Crystal; Symmetry; Functional; Heat of formation [eV per atom]
Au4Ga3Sb3; P3m1; AM05; -0.06
Ru6Al5P; Immm, no. 71; r²SCAN; -0.72